Calculated properties

DFT-r2SCAN predicts that the (0 0 1) surface plane of Na2CdSiSe4 [I-42m, no. 121] (9.9 Å film) has a computed smallest direct gap of 0.252 eV.
r²SCAN+D3(BJ)-ATM predicts that the (1 0 0) surface plane of Sc2Ru3In intermetallic [Cmmm, no. 65] (6.6 Å film) has a density of states within about 0.2 eV of the Fermi level of 0.995 states/eV per atom.
PBEsol+DMFT predicts that Sr4Ti2MoRuO12 [I4/mmm, no. 139] has a largest lasting moment of a d shell in the paramagnet of 0.064 μB and a largest instantaneous moment of a d shell of 1.567 μB.
DFT (LDA) gives neutral H in an interstitial position in YGa2Sb (yttrium gallium antimonide) [P4/mmm, no. 123] (32-atom cell) a density of states within about 0.4 eV of the Fermi level of 0.368 states/eV per atom.